DFT results

compound & space group & case & experiment & method & result \\
\hline
Co1 Fe5 Ni4 & P4/m, tetragonal & (101) slab, 8.9 Å slab & - & r2SCAN & total magnetic moment per atom 1.96 μB per atom \\
β-Sn3N4 & P63/m & - & Sn3N4 (γ, spinel, Fd-3m): band gap = 1.55 eV & CAM-B3LYP & computed energy band gap 4.45 eV \\
Al1 F1 Na1 O4 P1 & C2/c, monoclinic & neutral Al antisite on the P site, 48-atom supercell & - & PBEsol & total spin moment m_s of the cell 2 μB; largest atomic spin magnetic moment 0.376 μB \\
Sc2Rh5CuB2 & P4/mbm & Fe substituting for Cu, 1 in 4 & - & PBEsol & D(E) averaged from about 0.4 eV below to about 0.4 eV above E_F 0.471 states/eV per atom; spin polarization near the Fermi level -0.51 %; total spin moment m_s of the cell 4.041 μB; largest atomic spin magnetic moment 3.084 μB \\